Simulation summary

Formula; Symmetry; Functional; Remark; Top optical phonon [cm⁻¹]
NaGeP; P6₃mc; PBEsol; without LO-TO splitting; 369
La₂Fe₃; P3̄m1; PBEsol; without LO-TO splitting; 278
MgLaRhGe₂; I4̄m2; PBEsol; without LO-TO splitting; 308
Ti2CuAl3; P63/mmc; PET-OMat-S (machine-learned potential); without LO-TO splitting; 509
SrMg₂PtIn; I4mm; PBEsol; without LO-TO splitting; 270
scandium tantalate; P2₁; PBEsol; without LO-TO splitting; 814
HfTi₂Se; Cmcm; PBEsol; without LO-TO splitting; 295
Na2CdGeO4; I-4; MACE-MPA-0 (machine-learned potential); without LO-TO splitting; 685
Al₂BP₂As; I4̄m2; PBEsol; without LO-TO splitting; 629
Co5Pd3; R3m; MEAM (force field); without LO-TO splitting; 316
MoPt₅Cu₄; P4/mmm; EAM (force field); without LO-TO splitting; 234
Ca₂Zn₃Al; P6₃/mmc; PET-OMat-S (machine-learned potential); without LO-TO splitting; 242